According to DFT (r2SCAN), neutral v_Cu (next to 9 Cu and 3 Rh) in RhCu₅ (space group R32) (Cu-rich limit, 24-atom supercell) has a ΔEf of 1.4 eV.